Computed values

1. cubic CuAuLaCa (space group F-43m), neutral Au monovacancy, supercell of 32 atoms: r2SCAN+SOC density of states within about 0.4 eV of the Fermi energy 0.663 states/eV per atom
2. rhombohedral Nb3TiC3 (space group R3m), neutral Ti monovacancy, supercell of 28 atoms: r2SCAN+SOC density of states within about 0.4 eV of the Fermi energy 0.463 states/eV per atom
3. tetragonal Cu2VZrGe4 (space group P4mm): HSE06 density of states within about 0.4 eV of the Fermi energy 0.209 states/eV per atom
4. β-AuTi3 (space group Pm-3n), Co dopant on a Ti site, substitution level 1/24: r²SCAN density of states within about 0.4 eV of the Fermi energy 0.936 states/eV per atom
5. hexagonal AlCuY (space group P-62m), neutral Cu monovacancy (next to 3 Al and 6 Y), supercell of 27 atoms: HSE06 density of states within about 0.4 eV of the Fermi energy 0.473 states/eV per atom
6. rhombohedral AlZnCuCa (space group R3m): r2SCAN+D4 density of states within about 0.4 eV of the Fermi energy 0.388 states/eV per atom
7. monoclinic Zr3HfCN2 (space group C2): LDA density of states within about 0.4 eV of the Fermi energy 0.514 states/eV per atom
8. monoclinic Pt2LaMg2 (space group P2/m), Sn dopant on a Mg site, substitution level 1/12: optPBE-vdW density of states within about 0.4 eV of the Fermi energy 0.549 states/eV per atom
9. monoclinic TaZr2C2 (space group C2/c): r2SCAN+SOC density of states within about 0.4 eV of the Fermi energy 0.367 states/eV per atom
10. tetragonal Nb3ON2 (space group P4/mmm): SOGGA density of states within about 0.4 eV of the Fermi energy 0.485 states/eV per atom
11. Ca5LaAg4Ga2 (space group Cmmm), close pair: LDA density of states within about 0.4 eV of the Fermi energy 0.692 states/eV per atom
12. tetragonal Ru5Ti4Si (space group P4/mmm), neutral Ti antisite on the Ru site (site 1 of 3), supercell of 40 atoms: HSE06 density of states within about 0.4 eV of the Fermi energy 0.268 states/eV per atom
13. trigonal Al2WV3C2 (space group P3m1), Mn dopant on a vanadium site (site 3 of 3), substitution level 1/12: PBEsol density of states within about 0.4 eV of the Fermi energy 0.599 states/eV per atom, spin polarization around the Fermi energy 0.58 %, largest atomic spin magnetic moment 0.635 μ_B
14. L12 TaRh3 (space group Pm-3m), Na substituting for Ta, 1 in 8: PBEsol density of states within about 0.4 eV of the Fermi energy 0.715 states/eV per atom
15. ScRh2Sn (space group P4/mmm): HSE06 density of states within about 0.4 eV of the Fermi energy 0.445 states/eV per atom, Voigt–Reuss–Hill shear modulus 60.64 GPa, E_VRH 162.7 GPa, elastic tensor component C11 232.9 GPa, elastic tensor component C12 140.0 GPa, elastic tensor component C13 142.1 GPa
16. monoclinic Cu8Ni4Sr (space group C2/m): HSE06 density of states within about 0.4 eV of the Fermi energy 0.316 states/eV per atom
17. tetragonal AgCu3Pt8 (space group P-4m2): HSEsol+SOC (remark: doubtful) density of states within about 0.4 eV of the Fermi energy 0.322 states/eV per atom
18. rhombohedral Cu2YMg2Ge2 (space group R-3m): r²SCAN density of states within about 0.4 eV of the Fermi energy 0.189 states/eV per atom
19. monoclinic Ti2B (space group C2/m): r²SCAN density of states within about 0.4 eV of the Fermi energy 0.697 states/eV per atom, Voigt–Reuss–Hill shear modulus 104.0 GPa, E_VRH 256.2 GPa, Poisson's ratio (Voigt–Reuss–Hill average) 0.232, isotropic aggregate VP 8.101 km s⁻¹, polycrystalline transverse sound velocity 4.786 km s⁻¹
20. trigonal Al2La3Mg (space group P-3m1), neutral La monovacancy (next to 4 Al and 4 Mg), supercell of 48 atoms: HSE06 density of states within about 0.4 eV of the Fermi energy 0.586 states/eV per atom
21. NiAl3 (space group Pnma), Fe substituting for Al (3-fold site), 4.17% Fe: r²SCAN density of states within about 0.4 eV of the Fermi energy 0.316 states/eV per atom, spin polarization around the Fermi energy -6.88 %, net spin magnetisation per cell 2.649 μ_B, largest atomic spin magnetic moment 2.701 μ_B
22. Pd5Ni (space group C2/m): HSE06 density of states within about 0.4 eV of the Fermi energy 0.525 states/eV per atom, spin polarization around the Fermi energy -51.89 %, largest atomic spin magnetic moment 1.565 μ_B
23. CsCl-type ruthenium monoaluminide, Be dopant on an Al site, dopant: Be, 12.5%: MS-PBEl (remark: doubtful) density of states within about 0.4 eV of the Fermi energy 0.818 states/eV per atom
24. triclinic Ni12PtFeCo4 (space group P-1): r²SCAN density of states within about 0.4 eV of the Fermi energy 0.933 states/eV per atom, spin polarization around the Fermi energy -70.03 %, largest atomic spin magnetic moment 3.092 μ_B, mixing energy relative to Co2FeNi6 and Co2PtNi6 in the C2/m structure 2.715 meV/atom